[PBE] Sn2Ga2Co3 (Cm): average distance from the Co site to the atoms in its nearest-neighbour shell = 2.582 angstrom
[PBE] Cd4Co3 (C2/m): average distance from the Co site to the atoms in its nearest-neighbour shell = 2.707 angstrom